Calculated properties

compound & case & functional & remark & peak-to-peak variation of the initial-state nitrogen 1s shift among like atoms [eV] \\
\hline
clean CoSi2(111) surface with Si–Co–Si trilayer termination & N atom (bonded to 2 C and Hf, and to Si of the surface; one of 3 alike) of intact adsorbed HfCp(NMe2)3, θ = 0.91 nm⁻² & r²SCAN on r²SCAN+rVV10 geometries & partly dissociated, with a bond stretched by over 18% & 0.07 \\